First-principles data

Crystal, Space group, Theory, Remark, Heat of formation [eV per atom]
tetragonal W2GeSiO8, I-4, AM05, doubtful: it includes the strain energy of another functional's geometry, -1.9
tetragonal MgSnO2, P4/nmm, r2SCAN+rVV10, -, -2.0
cubic Sm3La2Fe3Ga2, I213, PBE, -, -0.1
monoclinic In4Al2N3Sb3, Cm, r2SCAN, -, -0.3
rhombohedral In5B2Sb7, R3m, PBE, -, 0.3
Hf3SiGe2O12, P2, PBEsol, doubtful: it includes the strain energy of another functional's geometry, -2.6
orthorhombic VWO5, Pmn21, PBE, -, -2.2
monoclinic WMo2VTe8, Pm, PBE+D3(BJ), -, -0.2
monoclinic VNiI2F, C2/m, r2SCAN, doubtful: it includes the strain energy of another functional's geometry, -1.0
orthorhombic CoRh2CuAl8, Cmmm, PW91, doubtful: it includes the strain energy of another functional's geometry, -0.5
In3AlAs2P2, Amm2, PBEsol+D3, doubtful: it includes the strain energy of another functional's geometry, -0.2
CoNi7Si4, P-3m1, revPBE, -, -0.4
trigonal GeIn3SbSe7, P3m1, PET-OMat-S (machine-learned potential), doubtful: it includes the strain energy of another functional's geometry, -0.4
TiVO4, R-3m, PBEsol, -, -2.5
ScZn3C2, P6/mmm, r2SCAN+rVV10, -, 0.6
rhombohedral InAlO3, R3c, RPBE, doubtful: it includes the strain energy of another functional's geometry, -2.0
WAlN2, P3m1, PET-OMAD-S (machine-learned potential), -, -0.8
rhombohedral Mo6SnS8, R-3, LDA, -, -0.9
cubic Mn6IrNiN2, Fm-3m, PW91, doubtful: it includes the strain energy of another functional's geometry, -0.3
tetragonal Ag3Sn4, I4/mmm, revTPSS, doubtful: it includes the strain energy of another functional's geometry, 0.0
monoclinic Co4BiB3O10, Cm, PBE+U, -, -2.0
orthorhombic Ta2NbC3, Immm, r2SCAN, -, -0.7
orthorhombic TiVSi4, F222, PBE, -, -0.5
Ga3AlP3Sb, Pmm2, rSCAN, doubtful: it includes the strain energy of another functional's geometry, -0.5